DFT results

- geikielite (magnesium titanate), Ta on the Mg site, 1 out of 14: PBEsol+DMFT maximum dynamically screened moment of a d shell in the paramagnetic state 0.858 μB, largest equal-time local magnetic moment of any d shell 1.382 μB
- Hf3NbCN2 in Imm2: vdW-DF-cx mean density of states in a window of roughly ±0.2 eV centred on E_F 0.438 states/eV per atom